Calculated properties

formula & space group & theory & calculated minimum direct band gap [eV] \\
\hline
orthorhombic Br$_{2}$Cl$_{3}$IK$_{2}$S & Fmm2 & HSE & 2.431 \\